DFT results

With r²SCAN+rVV10, we obtain for h-BN-like ZnS with 25% Ca substitution on the cation sublattice, layers constrained to be planar (stress-free, one quasi-random Zn36Ca12S48 cell) (remark: not checked against measurements) a lattice parameter a of 4.139 Å and a cell parameter c of 5.712 Å.

Calculations on a Cl atom (in Cl4Ta; bonded to Ta, and to Zr of the surface; accepting an H bond from O; Cl-Ta 2.63 Å, Cl-surface Zr 2.75 Å) of the adsorbed product of the step O-H* + TaCl5 → O-TaCl4* + HCl on (-111)-oriented monoclinic ZrO2 after surface hydroxylation (4.5 × 10¹⁴ OH/cm² in bridging sites) (coverage 0.75 per nm²) with r²SCAN+rVV10 (remark: the product may have lower forms) yield a H-bond distance as acceptor, measured to the H on the donor O of 2.54 Å and a height z (z = 0 at the top heavy atom of the adsorbate-free surface) of 1.5 Å.

With harmonic transition-state theory on RPBE//rev-vdW-DF2, we obtain for CpRu(CO)2(C2H5)(ads) → CpRu(CO)2(CHCH3)(ads) + H(ads) on Ru(0001) at a NH precoverage of 7.5 nm⁻² (1.59 nm² cell) (remark: the layer has a lower arrangement that the search missed; only an estimate, as no saddle converged; may be too fast, as any rise to the separated fragments isn't counted) a log10 of the reactive sticking coefficient at 300 °C, neglecting site blocking by the layer of -22.7.

Calculations on the mean line of the regular O atoms inside the β-Ga2O3 in a stack of amorphous SiO2 on β-Ga2O3(001) with HSE06 ΔSCF (remark: one small model of the interface) yield a core-level O 1s binding energy (from the valence band maximum of β-Ga2O3, calibrated to one measured line) of 527.90 eV.

With RPBE, we obtain for a single manganese adatom on aluminum (111) subjected to 3% in-plane biaxial compression (remark: not checked against measurements) a ΔE_hop, easy direction of 0.023 eV.

Calculations on a Zn atom (bonded to 4 O at 1.94 to 2.17 Å) in amorphous In-Ga-Zn oxide (In:Ga:Zn = 2:1:3) (defect-free, quenched sample 7) with r²SCAN (remark: such values missed their lab check; a learned potential made the glass) yield a ⁶⁷Zn quadrupole coupling constant (C_Q) of 30.5 MHz and a quadrupolar asymmetry parameter η_Q of 0.75.

Calculations on a cobalt atom occupying a hafnium lattice site in Hf1 O4 Si1 [I4_1/amd] (net spin 4 μB at charge -1 and 3 μB at charge -2) with HSE06 (remark: a real capture probably passes through an excited state; from an extrapolated curve; such barriers missed their lab check, and real ones can be far lower) yield a height of the crossing point above the initial-state minimum in the configuration coordinate diagram, hole capture at q = -2 of 0.77 eV.

Calculations on wurtzite GaN co-doped with Sr (8.33% of cation sites) and Sn (8.33% of cation sites) (stress-free, one quasi-random Ga40Sr4Sn4N48 cell, single domain) with PBEsol (remark: the same calculation in r2SCAN+rVV10 missed its lab check) yield a d33 of 3.8 pm/V, a d31 of -2.0 pm/V, a d15 of -4.7 pm/V and a d33,f piezo coefficient of a clamped thin film (c-axis direction) of 2.55 pm/V.

With HISS + transition-state theory with a kT/h prefactor, we obtain for Si dangling bond with two Si and one O back bonds near the Si(001)/Al2O3 interface (0.6 Å into the Si from interface 2, the lower (001) face of Si against Al2O3, total charge 0, reaction: Si-H + H2O → Si-OH + H2) (remark: one path at one site in one model; not checked against measurements) a log10 k_f (k_f in s⁻¹, ZPE-corrected) at 125 °C of -5.3, a log10 k_f (k_f in s⁻¹, ZPE-corrected) at 400 °C of 2.4, a log10 k_r (s⁻¹, ZPE-corrected, T = 125 °C) of -10.1 and a log10 k_r (s⁻¹, ZPE-corrected, T = 400 °C) of -0.4.

With HSE06-D3(BJ)//r²SCAN+rVV10, we obtain for the etch step (*Si)2(*SiF)SiF → the surface without it + SiF2(g) (SiF2 leaving, with its neighbour's F; doped with P; P in place of a subsurface Si, two bonds from the site) on Si(100)-(2×1), with one F on each dimer atom (1.18 nm² cell) (remark: r2SCAN+rVV10 missed its lab check on barriers; a state is metallic, and so sensitive to the k-mesh; for the first to leave a perfect terrace; for very heavy doping, and the dopant's effect is uncertain by about 0.1 eV; its electronic state is in doubt; the saddle may be that of another motion) an activation energy barrier of 4.05 eV, a reverse activation energy from an intermediate of 0.93 eV and an overall reaction barrier, taken as the greatest climb from any state to a later one on the energy profile including desorption of 4.30 eV.

Calculations on an O atom (bonded to 2 In and 1 Ga; to 3 In and 1 Ga without the defect; 3.14 Å from the defect) at an O vacancy holding one H (charge -1; as H on metal; the missing O was bonded to 4 In; nearest metals In at 1.9 Å, In at 2.1 Å, In at 2.4 Å, In at 2.9 Å and Ga at 3.5 Å) in amorphous In-Ga-Zn-O (In:Ga:Zn = 3:2:1) with HSE06 on r²SCAN geometries (remark: such values missed their lab check; a learned potential made the glass; it may ionize in a larger cell; metals trap two of the electrons, and in HSE06 such forms are almost never as stable as charge +1) yield a ¹⁷O quadrupole coupling C_Q (eQV_zz/h) of 4.91 MHz.

With PBEsol, we obtain for Ge3 N4 [P6_3/m] (β-Si3N4-type structure, in tension along [10-10], other stresses relaxed) a tensile Cauchy stress σ at a strain of 15% of 32.3 GPa, a tensile Cauchy stress σ at a strain of 17.5% of 35.9 GPa and a tensile Cauchy stress σ at a strain of 18.8% of 35.1 GPa.